First-principles data

compound  system  theory  remark  result
Al substituting for Mo at the (103)[010] symmetric tilt grain boundary in C11b MoSi2  most stable site, one solute atom per 0.99 nm²  r2SCAN meta-GGA  -  distance from the Al solute to the nearest Si atom 2.63 Å; distance from the Al solute to the nearest Mo atom 3.13 Å; net Bader charge of the Al solute 2.00 e; site volume of the Al solute from Voronoi tessellation 14.2 Å3
Al on the W site at the tetragonal WSi₂(110)/Si-terminated 3C-SiC(111) coincidence interface  most stable site, one solute atom per 0.71 nm², matched at 4:9 surface cells, rotated by 0.2°, SiC strained by -1.7% and -2.5%  r2SCAN meta-GGA  an idealized interface, with no sites tried inside the SiC  distance from the Al solute to the nearest Si atom 2.59 Å; distance from the Al solute to the nearest W atom 3.13 Å; distance from the Al solute to the nearest C atom 3.25 Å; net Bader charge of the Al solute 1.78 e; site volume of the Al solute from Voronoi tessellation 15.1 Å3